- reaction Ni(CH2CHCH2)(Cp)* → Ni(CH2CCH2)(Cp)* + H* on Si-terminated NiSi2(111) precovered with 5.2 I per nm², periodic surface cell of 1.15 square nanometres: rev-vdW-DF2 (remark: this method missed its lab check on clean surfaces' barriers) activation barrier from the adsorbed reactant 1.07 eV
- the reactant complex of the gas-phase insertion ScCp2Cl + SiH2 → Sc(SiH2Cl)Cp2, singlet: PBE0-D3(BJ)//ωB97X-D3(BJ) (remark: not checked against measurements) enthalpy at 298 K relative to the separated reactants -128.4 kJ/mol
- S_i beneath the ferromagnetic Ni(100) surface, 1.8 S atoms/nm², lowest-energy site 2.15–4.3 Å below the surface: rev-vdW-DF2 (remark: this method missed its lab check on pure metals; a host atom moved far off its site) absorption energy (S taken from gaseous H2S minus H2, negative if exothermic) 1.24 eV, energy relative to S on the surface 4.06 eV
- amorphous-phase CaMgSi2O6, reaction Si-O + NH3 → Si-NH2 + H-O of one molecule with one Si-O bond, one representative site: d(Si–O) = 1.68 Å, attacked Si neighbors 4 O, leaving O neighbors 2 Si + 1 Ca, ∠Si–O–X = 89°, 124° from this bond: r²SCAN+rVV10 (remark: barely checked against measurements; a learned potential made the glass; other bonds change too; probably about 0.2 eV too low, to judge by coupled cluster on molecules; the search is unsure in glasses with a metal; the highest of 2 saddles; includes the molecule's move from another atom, where it may react more easily) activation barrier (from the molecule's lowest state beside the bond) 0.57 eV
- diffusion of the interstitial C along the coincidence interface of tetragonal MoSi2(110) with two sheets of graphene, near-coincidence match of 4:13 surface cells, in-plane rotation 13.9°, misfit accommodated by straining graphene 2.1% and 1.8%: RPBE+D4 (remark: the same calculation in r2SCAN missed its lab check; an idealized interface; its electronic state is unsure; its dispersion energy is unsure) segregation energy from the same defect in bulk MoSi2 (negative if bound) -3.61 eV
- sapphire (Al2O3), N_O-Zr_Al, charge -1, spin 1/2, about C1 symmetry, nucleus: Zr with 1 N at 2.06 Å and 5 O at 2.07 to 2.22 Å, part of the defect and with the most spin: r²SCAN on HSE06 geometries (remark: hardly checked against measurements for such a metal; the orbital term is left out, and may be large; the isotropic part lacks core polarization; in a test radical the isotropic part was over 25% off the all-electron value) axial ⁹¹Zr hyperfine coupling b (A∥ = a + 2b) 24.4 MHz
- Co monomer on Cu(100) with a quarter of the first-layer atoms replaced by Cr: transition-state theory on RPBE with PBEsol's prefactor (remark: not checked against measurements; the search for paths was incomplete; the added element's arrangement is assumed; the prefactor is assumed, and may be tenfold off) rate per path of exchange with a surface atom (25 °C) 4.4 s⁻¹, rate per path of exchange with a surface atom (100 °C) 1100 s⁻¹, rate per path of exchange with a surface atom (250 °C) 600000 s⁻¹, rate per path of exchange with a surface atom (400 °C) 1.9e+07 s⁻¹
- the reaction cyclo[CH2CHCHCHCHCH]* → C6H6* + H* on Ir(100): rev-vdW-DF2 (remark: this method missed its lab check) activation barrier from the adsorbed reactant 0.59 eV
- amorphous Ru50Ti50 with one Ru atom replaced by P, averaged over the different sites: r2SCAN (remark: not checked against measurements; a learned potential made the glass; sites were chosen for an easy hop of the host's atom) binding energy to a neighbouring Ru vacancy (positive if they attract) 0.11 eV, barrier to hop into a neighbouring Ru vacancy 0.48 eV
- BN, B primary knock-on atom (PKA), hexagonal BN structure, bonded to 3 N, 192-atom cell at 0 K, at r2SCAN+rVV10's lattice, kicked about 3° off [11-20], 33° from pointing at a bonded neighbour, on a line that passes 0.1 Å from the B atom 2.5 Å ahead, one trajectory after a recoil of 81 eV: r²SCAN molecular dynamics time of the highest potential energy 24.4 fs, distance of the struck atom from its site (at the highest potential energy) 1.67 Å, closest B-B approach in the cell 1.04 Å, closest B-N approach in the cell 0.82 Å, closest N-N approach in the cell 1.34 Å
- Al2O3/In0.5Ga0.5As(001) stack (cation-terminated substrate), Al atom (bonded to 4 O at 1.69 to 1.97 Å; 2.8 Å from the defect's centre; 3.4 Å into the amorphous Al2O3 from the interface) at an O vacancy (charge +2; 0.8 Å into the amorphous Al2O3 from the interface) in a stack: r²SCAN ΔSCF on HSE06 geometries (remark: atoms' shifts narrowly missed their lab check; one small model of the interface; the alloy is an ordered stand-in; atoms move off their sites; the frozen core made Al's shifts 12% off in test molecules) core-level Al 2p binding-energy shift (relative to the mean line inside the amorphous Al2O3 without the defect) 0.81 eV
- bare Si0.5Ge0.5(100), with buckled dimers (p(2×2)), intact adsorbed Hf(NMe2)4, coverage 0.82 per nm²: r²SCAN on r²SCAN+rVV10 geometries (remark: one random arrangement of the alloy; a bond of the surface opens) shift of the vacuum level by the adsorbate (relative to the adsorbate-free surface) -1.31 eV
- SiHCl3 adsorbed on F-precovered (11.7 nm⁻²) Si-terminated NbSi2(10-12), periodic surface cell of 1.53 square nanometres: rev-vdW-DF2 (remark: this method missed its lab check on clean surfaces; the surface itself rearranges; the layer rearranges into a lower form than its reference; an adsorbed state may be short-lived; may include a further rebuilding of the surface) change in adsorption energy from the clean surface (positive if weaker) 0.04 eV
- Si-I, Ga_Si-Pt_Si, charge 0, spin 1/2, about Cs symmetry, nucleus: Si with 1 Pt at 2.33 Å and 3 Si at 2.35 to 2.39 Å, 2.33 Å from the atom with the most spin, mean of 2 alike: HSE06 (remark: the isotropic part lacks core polarization) principal ²⁹Si hyperfine value (smallest in size) -11.9 MHz, principal ²⁹Si hyperfine value (middle in size) -13.6 MHz, principal ²⁹Si hyperfine value (largest in size) -32.1 MHz
- wurtzite GaN [P6_3mc, #186], Fe_Ga-Li_Ga, most stable geometry for each charge state: DD-r²SCAN (remark: the spin is unsure; not checked against measurements) transition level above valence band (0/-1) 0.92 eV, pressure coefficient of the transition level's height above the valence band (0/-1) -4 meV/GPa, pressure coefficient of the transition level's depth below the conduction band (0/-1) 42 meV/GPa
- the aqueous cleavage of the In-N bond of In(OH)F(H2O)-NHIn(OH)2(H2O) (a cluster model of InN) by HF with H3O⁺, 3 further explicit waters, etchant at 1 mol/L, its parts already together, a path on which the metal first binds the new group: LC-ωPBE-D3(BJ)/SMD//B3LYP-D4 (remark: this method missed its lab check; the change with temperature is unreliable; the metal has fewer neighbors than in many solids, so may react far more easily than its film; the metal may hold too few waters; ωB97M-V's barriers on metals are below measured ones; forms with a further bridge, which can be much lower, were left out) log10 of the Eyring rate per bond in s⁻¹ (80 °C, 1 mol/L of preassociated etchant) 1.0
- cristobalite-like GeSe2 [I-42d, #122], Mn_Ge defect: r²SCAN+rVV10 local moment on the Mn atom (charge -1, in its PAW sphere) 3.79 μB, local moment on the Mn atom (charge -2, in its PAW sphere) 4.28 μB
- In-Ga-Zn oxide (amorphous, 3:2:1 metal atomic ratio), O atom (bonded to 3 In and 1 Ga; 3.68 Å from the defect) at interstitial H (charge -1; as a hydroxyl; nearest metals Ga at 2.4 Å, In at 2.8 Å, In at 3.0 Å, In at 3.2 Å and Ga at 3.2 Å): HSE06 on r²SCAN geometries (remark: such values missed their lab check; a learned potential made the glass; it may ionize in a larger cell; metals trap two of the electrons, and in HSE06 such forms are almost never as stable as charge +1; includes a lasting rearrangement of the glass) quadrupole coupling C_Q of ¹⁷O 2.44 MHz
- amorphous HfO2 with 6.7 OH per nm², band of the O-H stretch of OH bonded to Hf (one mode per cell) at the reacting site before the step O-H* + HfCl4 → O-HfCl3* + HCl, 1.2 nm² cell: PBEsol (remark: such values missed their lab check in r2SCAN+rVV10; one small patch, and a learned potential made the glass) harmonic wavenumber 3747 cm-1
- bare TiN(100), ordered monolayer of the alkyne C20H38 (R-C≡CH → RCC* + ½ H2, R = octadecyl), 4.48 molecules per nm², 2 per cell: r²SCAN+rVV10 on rev-vdW-DF2 geometries (remark: this kind of calculation missed its lab check; such changes were mostly too negative) change in work function on coating 0.81 eV
- InP [F-43m, #216], V_In at the P core of the 90° Shockley partial dislocation, Burgers vector 1/6⟨112⟩, line along ⟨110⟩, glide plane (111), core structure: glide set, with the double-period reconstruction, one defect per 16.7 Å of line: HSE06 on r²SCAN geometries (remark: the same calculation in r2SCAN missed its lab check in Si; includes the potential of a charged line, which depends on the cell; a neighbour fills the vacancy at the core or in the bulk) binding energy to the dislocation (positive if they attract, Fermi level 0.55 eV above the valence band) 1.10 eV, binding energy to the dislocation (positive if they attract, Fermi level 1.35 eV above the valence band) 1.94 eV
- Al8SbAs7 [F-43m, #216], F_i defect, ordered phase of the alloy: r²SCAN with HSE06 band edges (remark: a lower state may be missing) zero phonon line (electron capture at charge 0) 1.48 eV, relaxation energy (electron capture at charge 0) 0.11 eV, mean phonon energy (electron capture at charge 0) 38 meV, lower bound on the Huang Rhys factor (electron capture at charge 0) 3.0, classical barrier to nonradiative capture (electron capture at charge 0) 4.18 eV, emission width at 300 K (electron capture at charge 0) 0.19 eV
- intermediate of the gas-phase ligand exchange Co(acac)2 + BCl3 → Co(acac)Cl + BCl2OC(CH3)(CHC(CH3)(O)), quartet, with both the old and the new bonds; acac: acetylacetonate: r²SCAN-D4//ωB97X-D3(BJ) (remark: not checked against measurements) enthalpy at 298 K relative to the separated reactants -78.4 kJ/mol
- clean β2(2×4) reconstruction of InAs(001), reaction Si2H6(g) → SiH3* + SiH3* (dissociative adsorption) at the two atoms of one dimer (bare As and bare As), one of the top dimers, in-plane cell area 2.96 nm²: HSE06-D3(BJ)//r²SCAN+rVV10 (remark: r2SCAN+rVV10 missed its lab check on barriers) activation barrier (from the adsorbed state) 1.76 eV, transition-state energy (relative to the separated reactants) 1.20 eV, reverse barrier 1.17 eV, overall barrier (largest rise from any state to a later one) 1.76 eV